Computed values

Cs2AgTlCl4F2 (I4/mmm) / DFT-r2SCAN (remark: doubtful: the cell and its end members may not have kept one structure) / enthalpy of mixing ΔH_mix from the Fm-3m end members Cs2AgTlF6 and Cs2AgTlCl6: 29.09 meV per atom